Calculated properties

Crystal  Space group  System  Theory  Remark  Result
tetragonal YPt2Cu  No. 139  -  HSE03  -  computed VBM–CBM gap 0.0 eV
cubic Ra2SrPtO6  No. 225  (110) surface plane, film thickness 9.1 Å  DFT (PBEsol)  -  surface energy 1.0 J m-2
monoclinic InAl4As2Sb3  No. 8  neutral aluminum vacancy defect (VAl) (site 4 of 4), 30-atom cell, chemical potentials of the pure elements  DFT (PBEsol)  -  formation energy E_f 2.7 eV
SrPb2Ti3O9  Pm  neutral Pb vacancy (site 1 of 2), 30-atom cell  r2SCAN50  -  computed largest spacing between adjacent energy levels near the Fermi level 4.333 eV; computed gap between the highest occupied and lowest unoccupied levels 4.333 eV
tetragonal AuSn5Sb4  No. 139  (100) surface plane, film thickness 6.4 Å  hybrid DFT (HSE06)  doubtful: it includes the strain energy of another functional's geometry  surface energy 0.5 J m-2
PtTeSeS3  P-1  -  B1WC  doubtful: it includes the strain energy of another functional's geometry  energy relative to the composition-weighted average of PtTeSe4 and PtTeS4 in their C2/m forms -1.001 meV per atom
orthorhombic WMoGe2Si2  No. 38  (010) surface plane, film thickness 9.2 Å  HISS  doubtful  density of states within about 0.2 eV of the Fermi energy 0.300 states/eV per atom
monoclinic SrCa3Ir2Au2In8  No. 8  -  PET-OMat-S (machine-learned potential)  -  G_Hill 21.66 GPa; E_VRH 57.81 GPa; max. Γ phonon freq. (computed cell) 170.3 cm^-1; energy relative to the composition-weighted average of Sr2IrAuIn4 and Ca2IrAuIn4 in their Amm2 forms -0.197 meV per atom; Poisson's ratio from the Hill-averaged bulk and shear moduli 0.335; aggregate compressional wave velocity VP 3.267 km/s
trigonal VSnS3Te  No. 156  neutral sulfur vacancy defect (Va_S) (site 1 of 3), periodic cell with 24 atoms  DFT (r2SCAN)  doubtful: the run may have ended in a false, metastable or unconverged electronic or spin state  density of states within about 0.4 eV of the Fermi energy 0.346 states/eV per atom; spin polarisation of the electronic states near the Fermi level 52.91 %; cell spin magnetic moment 6.414 μB
cubic Hf4Ta4MnRu7  No. 215  -  DFT (r2SCAN)  -  density 14.24 g/cm^3; mean nearest-neighbour (NN) spacing 2.738 Å; unit-cell parameter a 6.355 Å; average nearest-neighbor distance around Mn (CN = 8) 2.728 Å; average nearest-neighbor distance around Ru (CN = 8) 2.755 Å
rhombohedral Pt6TeSe5  No. 155  -  hybrid DFT (HSE06)  -  density of states within about 0.4 eV of the Fermi energy 0.435 states/eV per atom
In2Ga2Se3Te  -  neutral selenium vacancy defect (VSe) (site 2 of 3) in a sheet, periodic cell with 32 atoms  hybrid DFT (HSE06)  -  computed largest spacing between adjacent energy levels near the Fermi level 1.539 eV; computed gap between the highest occupied and lowest unoccupied levels 1.539 eV
orthorhombic Ba3RuO5  No. 71  -  SevenNet-0 (machine-learned potential)  -  cell volume per atom 17 Å³/atom
hexagonal Ba3LaRu2O9  No. 194  oxygen-site nitrogen (NO) (6-fold site), on 1 of 18 sublattice sites  DFT (r2SCAN)  -  cell spin magnetic moment 7.004 μB; maximum local spin moment 1.536 μB
tetragonal La2Sc2Ge2N  No. 139  neutral lanthanum on the scandium site (LaSc), periodic cell with 35 atoms  r2SCAN-L  -  density of states within about 0.4 eV of the Fermi energy 0.616 states/eV per atom
tetragonal Ta2WSi2  No. 127  neutral tantalum on the tungsten site (TaW), periodic cell with 30 atoms  MS1  -  density of states within about 0.4 eV of the Fermi energy 0.530 states/eV per atom